First-principles data

| formula | space group | method | result |
|---|---|---|---|
| Np$_4$PuS$_{10}$ | I4/m, #87 | r2SCAN | average partial charge on neptunium by Bader partitioning 2.08 e; average partial charge on plutonium by Bader partitioning 1.99 e; average partial charge on sulfur by Bader partitioning -1.03 e |
| C20H22N2NiO10S2 | P-1 | r2SCAN+rVV10 | average partial charge on nitrogen by Bader partitioning -1.33 e; average partial charge on hydrogen by Bader partitioning 0.29 e; average partial charge on nickel by Bader partitioning 1.32 e; average partial charge on carbon by Bader partitioning 0.08 e; average partial charge on oxygen by Bader partitioning -1.34 e; average partial charge on sulfur by Bader partitioning 3.38 e |
| Na$_4$S$_8$ScY$_3$ | R$\bar{3}$m, #166 | r2SCAN | average partial charge on sodium by Bader partitioning 0.87 e; average partial charge on yttrium by Bader partitioning 2.03 e; average partial charge on scandium by Bader partitioning 1.91 e; average partial charge on sulfur by Bader partitioning -1.43 e |
| C$_{18}$H$_{15}$FN$_2$O$_2$ | P$\bar{1}$, #2 | r2SCAN+rVV10 | average partial charge on carbon by Bader partitioning 0.19 e; average partial charge on hydrogen by Bader partitioning 0.07 e; average partial charge on oxygen by Bader partitioning -1.19 e; average partial charge on nitrogen by Bader partitioning -0.75 e; average partial charge on fluorine by Bader partitioning -0.70 e |
| high-pressure spodumene (AlLiO$_6$Si$_2$) | - | r2SCAN | average partial charge on lithium by Bader partitioning 0.91 e; average partial charge on aluminum by Bader partitioning 2.61 e; average partial charge on silicon by Bader partitioning 3.34 e; average partial charge on oxygen by Bader partitioning -1.70 e |
| Cu$_3$YZn$_2$ | Cmmm, #65 | r2SCAN | average partial charge on yttrium by Bader partitioning 1.69 e; average partial charge on copper by Bader partitioning -0.44 e; average partial charge on zinc by Bader partitioning -0.19 e |
| CuMg$_2$Zn | Cmcm, #63 | r2SCAN | average partial charge on magnesium by Bader partitioning 1.50 e; average partial charge on copper by Bader partitioning -2.19 e; average partial charge on zinc by Bader partitioning -0.81 e |
| Ni$_4$P$_4$Ti$_5$ | I4/m, #87 | r2SCAN | average partial charge on titanium by Bader partitioning 1.27 e; average partial charge on nickel by Bader partitioning -0.14 e; average partial charge on phosphorus by Bader partitioning -1.45 e |
| Ba$_3$MgO$_9$TiW | P6$_3$mc, #186 | r2SCAN | average partial charge on barium by Bader partitioning 1.61 e; average partial charge on magnesium by Bader partitioning 1.77 e; average partial charge on titanium by Bader partitioning 2.24 e; average partial charge on tungsten by Bader partitioning 3.07 e; average partial charge on oxygen by Bader partitioning -1.32 e |
| Ca$_2$PPd$_2$Pt$_4$ | I4/mmm, #139 | r2SCAN | average partial charge on calcium by Bader partitioning 1.41 e; average partial charge on palladium by Bader partitioning -0.28 e; average partial charge on platinum by Bader partitioning -0.64 e; average partial charge on phosphorus by Bader partitioning 0.30 e |
| F$_{12}$MnP$_2$ | P$\bar{1}$, #2 | r2SCAN+U+rVV10 | average partial charge on manganese by Bader partitioning 1.72 e; average partial charge on phosphorus by Bader partitioning 3.99 e; average partial charge on fluorine by Bader partitioning -0.81 e |
| MgS$_5$Y$_4$ | I4/m, #87 | r2SCAN | average partial charge on yttrium by Bader partitioning 1.72 e; average partial charge on magnesium by Bader partitioning 1.71 e; average partial charge on sulfur by Bader partitioning -1.72 e |
| Mg$_3$Rh$_4$Zr | R$\bar{3}$m, #166 | r2SCAN | average partial charge on magnesium by Bader partitioning 1.58 e; average partial charge on zirconium by Bader partitioning 1.65 e; average partial charge on rhodium by Bader partitioning -1.60 e |
| Au$_2$Ba$_8$Rh | C2/m, #12 | r2SCAN+rVV10 | average partial charge on barium by Bader partitioning 0.66 e; average partial charge on rhodium by Bader partitioning -1.97 e; average partial charge on gold by Bader partitioning -1.58 e |
| AuO$_6$V$_2$ | P$\bar{1}$, #2 | r2SCAN+U | average partial charge on gold by Bader partitioning 1.17 e; average partial charge on vanadium by Bader partitioning 2.30 e; average partial charge on oxygen by Bader partitioning -0.96 e |
| CaO$_4$Se | P2$_1$/c, #14 | r2SCAN | average partial charge on calcium by Bader partitioning 1.68 e; average partial charge on selenium by Bader partitioning 2.99 e; average partial charge on oxygen by Bader partitioning -1.17 e |
| TlCaMnBr6 | P-3 | r2SCAN+U+rVV10 | average partial charge on thallium by Bader partitioning 0.93 e; average partial charge on calcium by Bader partitioning 1.56 e; average partial charge on manganese by Bader partitioning 1.36 e; average partial charge on bromine by Bader partitioning -0.64 e |
| ClH$_2$O$_2$Sm | Pnma, #62 | r2SCAN | average partial charge on samarium by Bader partitioning 2.26 e; average partial charge on oxygen by Bader partitioning -1.33 e; average partial charge on hydrogen by Bader partitioning 0.58 e; average partial charge on chlorine by Bader partitioning -0.78 e |
| AgPd$_5$Sc$_6$ | Immm, #71 | r2SCAN | average partial charge on scandium by Bader partitioning 1.59 e; average partial charge on palladium by Bader partitioning -1.65 e; average partial charge on silver by Bader partitioning -1.28 e |
| Bi$_3$Pd$_{12}$V | P4/mmm, #123 | r2SCAN | average partial charge on vanadium by Bader partitioning 1.26 e; average partial charge on palladium by Bader partitioning -0.27 e; average partial charge on bismuth by Bader partitioning 0.66 e |
| Ba$_3$Bi$_2$O$_8$ | R$\bar{3}$m, #166 | r2SCAN | average partial charge on barium by Bader partitioning 1.64 e; average partial charge on bismuth by Bader partitioning 2.33 e; average partial charge on oxygen by Bader partitioning -1.20 e |
| InPd$_2$Zn | Fm$\bar{3}$m, #225 | r2SCAN | average partial charge on palladium by Bader partitioning -0.57 e; average partial charge on zinc by Bader partitioning 0.44 e; average partial charge on indium by Bader partitioning 0.69 e |
| CNa$_3$NiO$_7$P | P2$_1$/m, #11 | r2SCAN+U | average partial charge on sodium by Bader partitioning 0.89 e; average partial charge on nickel by Bader partitioning 1.39 e; average partial charge on carbon by Bader partitioning 2.34 e; average partial charge on phosphorus by Bader partitioning 3.87 e; average partial charge on oxygen by Bader partitioning -1.47 e |
| TaVTe3 | C2/m | r2SCAN+rVV10 | average partial charge on tantalum by Bader partitioning 1.04 e; average partial charge on vanadium by Bader partitioning 0.95 e; average partial charge on tellurium by Bader partitioning -0.66 e |